Computed values

compound  space group  system  functional  calculated band gap [eV]
tetragonal LaRh2SbAs(100) surface  P4/nmm, no. 129  6.6 Å slab  DFT (PBEsol)  0.00